{"compound": "WS2", "system": "S primary knock-on atom (PKA), 2H, atom with 3 W neighbours, 168-atom supercell, 0 K, lattice constants from r2SCAN+rVV10, PKA direction ≈3° from [11-20], 47° from the direction to a bonded neighbour, path passing 0.2 Å from the S atom 3.2 Å along it", "method": "r²SCAN molecular dynamics", "max. KE of any other atom (E_PKA = 22.6 eV) [eV]": 6.6, "max. KE of any other atom (E_PKA = 24.8 eV) [eV]": 8.2}
{"compound": "monoclinic HfO2", "system": "carbon-tungsten pair (C_O–W_Hf), lowest-energy structure taken separately for each charge", "method": "r2SCAN", "remark": "not checked against measurements", "relaxation volume ΔV_rel of the 0 charge state [Å³]": -0.2, "slope of the defect formation energy versus biaxial strain in the (001) plane (tensile positive) for charge state 0 [meV/%]": 22, "∂E_form/∂ε for [100] uniaxial loading with free lateral relaxation, tensile strain positive, charge 0 [meV/%]": 6}
{"compound": "HfZrO4", "space_group": "Pc", "system": "N on O's site, on the O site with 2 Hf + 2 Zr neighbours at a mean 2.19 Å, net spin 1 μB at charge 0 and 0 μB at charge -1, in a metastable form at charge 0", "method": "DD-r²SCAN", "remark": "one charge is never the lowest (negative U); the host also self-traps holes; such values missed their lab check", "emission linewidth at 0 K for hole capture by the -1 charge state [eV]": 0.51}
{"compound": "Ru at the coincidence interface of Mo(110) with Ru(0001)", "system": "A = 1.05 nm² per solute, coincidence lattice of 15:16 surface meshes, azimuthal rotation 24.7°, Ru strained by 3% and 0.9%", "method": "RPBE", "remark": "not checked against measurements; an idealized interface, with no sites tried inside the Ru", "minimum segregation energy over all sites, relative to a substitutional site in bulk Mo (negative if bound) [eV]": -0.40}
{"compound": "clean, distorted cubic TaN(100) surface", "system": "surface N atom (bonded to 4 Ta, and to Al of the adsorbate; 0.3 Å above the adsorbate-free surface's top heavy atom) beside intact adsorbed AlMe2(OiPr), at a coverage of 0.65/nm²", "method": "RPBE ΔSCF on r²SCAN+rVV10 geometries", "remark": "its lab check passed, but had no case like this; the thin slab distorts; the surface is metastable, as it has a lower form; the slab is probably too thin, so it may be 0.4 eV off", "N 1s core-level binding energy (CLBE, Fermi-level reference, aligned to one measured peak) [eV]": 397.75, "N 1s chemical shift referenced to the substrate's own N 1s line [eV]": -0.70}
{"compound": "bixbyite In2O3", "system": "sodium substituting for indium (Na_In), C2 site of the In sublattice, net charge -2, 1x10^20 defects per cm^3, ignoring scattering by free electrons and holes", "method": "PBEsol (partly with r²SCAN force constants) + T-matrix and Boltzmann transport", "remark": "the same calculation in r2SCAN missed its lab check on dopants that give free carriers; the defect's scattering is probably a little low; the change in the bonds probably reaches beyond the atoms calculated", "lattice thermal conductivity κL at 300 K including only the force-constant perturbation of the defect [W/(m·K)]": 11.1}
{"compound": "amorphous Ga-Zn mixed oxide with a molar Ga-to-Zn ratio of 5:1", "system": "Ga atom (bonded to 4 O; 3.58 Å from the defect) at interstitial H (charge -1; as a hydroxyl; nearest metals Ga at 2.3 Å, Ga at 2.5 Å, Ga at 2.6 Å, Zn at 2.7 Å and Ga at 2.9 Å)", "method": "HSE06 on r²SCAN geometries", "remark": "such values missed their lab check; a learned potential made the glass; metals trap two of the electrons; the sign means little, as η is near 1", "⁷¹Ga quadrupole coupling constant (C_Q) [MHz]": -18.7}
{"compound": "anatase TiO2(001) hydroxylated to 4.7 terminal OH groups/nm²", "system": "surface Ti atom (bonded to 5 O, and to N of the adsorbate; 1.5 Å below the adsorbate-free surface's top heavy atom) beside intact adsorbed SiMe2(NMe2)2, at a coverage of 0.78/nm²", "method": "HSE06 ΔSCF on r²SCAN+rVV10 geometries", "remark": "its lab check passed, but had no case like this; the real surface's full reconstruction is left out; at best metastable, as a reacted form is lower; less sure, as electrons probably drifted into a level that the hole pulls down; less sure for a transition metal in a compound", "Ti 2p3/2 chemical shift referenced to the substrate's own Ti 2p3/2 line [eV]": -0.25}
{"compound": "the reaction Al(CH2CHCH2)(CH3)2* → Al(CH2CHCH2)(CH3)* + CH3* on Al-terminated NiAl(100)", "method": "rev-vdW-DF2", "remark": "this method missed its lab check", "intrinsic activation energy of the surface step, from the adsorbed reactant [eV]": 0.31, "saddle-point energy with respect to the gaseous reactant [eV]": -2.36}
{"compound": "solid C12H28GeN2S2Te (SMILES CN(C)CC(C)(C)[S][Ge]1([Te-])[S]C(C)(C)C[N+]1(C)C)", "system": "P21/c phase, molecular solid, 4 formula units in each primitive cell", "method": "rev-vdW-DF2", "remark": "this method missed its lab check on differences between like compounds; this functional's sublimation energies depend on the pseudopotentials", "sublimation energy at 0 K without ZPE [kJ/mol]": 142.3, "estimated sublimation enthalpy ΔH_sub at 298 K (static ΔE_sub − 2RT) [kJ/mol]": 137.3, "E(unrelaxed isolated molecule) − E(crystal per molecule) [kJ/mol]": 146.9, "single-molecule energy change on optimisation in vacuo from the solid-state geometry [kJ/mol]": -4.6}
{"compound": "monoclinic ZrO2", "system": "technetium substituting for zirconium (Tc_Zr), total magnetic moment 2 μB for q = +1 and 3 μB for q = 0", "method": "r²SCAN + one-dimensional multiphonon theory with HSE06 coupling", "remark": "other routes probably dominate; such values missed their lab check badly, and real capture can be far faster", "direct multiphonon electron capture cross-section at 300 K, charge state +1 [cm²]": 1e-17}
{"compound": "GaN", "space_group": "P63mc", "system": "interstitial nickel at an a-type threading edge dislocation (TED), Burgers vector 1/3⟨11-20⟩, line along [0001], glide plane (1-100), core structure: 5/7 ring, one defect per 10.4 Å of line", "method": "r2SCAN", "remark": "this method missed its lab check in Si; an electronic state is unsure", "Eb to the dislocation (Eb > 0 attractive), EF − E_VBM = 1.14 eV [eV]": 4.14, "Eb to the dislocation (Eb > 0 attractive), EF − E_VBM = 1.99 eV [eV]": 4.50}
{"compound": "a-SiO2 (4.1 OH/nm²)", "system": "reaction O-H* + O-GaCl2* → (O)2GaCl* + HCl (later ligand exchange; following O-H* + GaCl3 → O-GaCl2* + HCl; the grafted Ga is bonded to one O and one OH of the surface), simulation box cross-sectional area: 1.45 nm2", "method": "rev-vdW-DF2//r²SCAN+rVV10", "remark": "not checked against measurements; one patch of a glass that a learned potential made; other bonds change too", "energy of the separated products relative to the initial state [eV]": 1.73, "ΔE to the adsorbed products (before desorption) [eV]": 1.03, "E_des of the gas-phase product [eV]": 0.70}
{"compound": "β-Si3N4(0001) with 6.0 OH/nm² and 6.0 NH/nm²", "system": "band of the N-H stretch of hydrogen-bonded NH bonded to two Si (one mode per cell) at the reacting site after the step O-H* + HfCl4 → O-HfCl3* + HCl, computational cell 1.5 nm² in area", "method": "r²SCAN+rVV10", "remark": "not checked against measurements; the product may have lower forms", "IR intensity per cell with the field normal to the surface [km/mol]": 25}
{"compound": "amorphous Ga-Zn mixed oxide with a molar Ga-to-Zn ratio of 1:1", "system": "O atom (bonded to 1 Ga and 2 Zn; 3.90 Å from the defect) at interstitial H (charge +1; as a hydroxyl; nearest metals Ga at 2.4 Å, Ga at 2.4 Å, Zn at 2.5 Å, Zn at 2.6 Å and Zn at 2.9 Å)", "method": "LAK on r²SCAN geometries", "remark": "such values missed their lab check; a learned potential made the glass; the sign means little, as η is near 1", "nuclear quadrupole coupling constant C_Q of ¹⁷O [MHz]": 4.09}
{"compound": "rutile GeO2", "space_group": "P42/mnm", "system": "yttrium substituting for germanium (Y_Ge), charge 0, spin 1/2, about Cs symmetry, nucleus: Ge with 6 O at 1.79 to 1.93 Å, 1.93 Å from the atom with the most spin", "method": "HSE06", "⁷³Ge NQCC (eQV_zz/h) [MHz]": 29.5, "nuclear quadrupole coupling asymmetry η": 0.67, "net spin within the atom's Voronoi cell [electrons]": -0.008, "net s-electron spin within the atom's projector augmented-wave sphere [electrons]": -0.003, "p contribution to the site's PAW-sphere spin magnetisation [electrons]": -0.007, "atomic d spin population ρd (PAW sphere) [electrons]": -0.002}